Crystal & Case & Functional & Remark & Result \\
\hline
In-Ga-Zn oxide (amorphous, 3:1:1 metal atomic ratio) & Ga atom (bonded to 5 O; 3.38 Å from the defect) at an O vacancy with one H 2.9 Å away (charge -1; as H on metal; the missing O was bonded to 2 In, 1 Ga and 1 Zn; the metals nearest to the vacant site are Ga at 1.4 Å, In at 2.0 Å, In at 2.2 Å, Zn at 2.4 Å and Ga at 3.2 Å) & LAK on r²SCAN geometries & such values missed their lab check; a learned potential made the glass; the structure isn't a minimum in HSE06; it may ionize in a larger cell; metals trap two of the electrons, and in HSE06 such forms are almost never as stable as charge +1 & ⁷¹Ga quadrupolar coupling constant C_Q -10.2 MHz \\
(0001) surface of ruthenium with every fcc hollow occupied by one hydrogen atom & N atom (in a molecule with no bond to the surface; bonded to 2 C and Si) of intact adsorbed SiMe3(NMe2), coverage 0.99 per nm² & r²SCAN on r²SCAN+rVV10 geometries & the hole is probably overscreened in this small cell & Bader charge of N with the core hole (hole charge included) -1.31 e; adsorbate's uptake of Bader electrons in response to core ionisation (overstates the charge transfer) 0.21 \\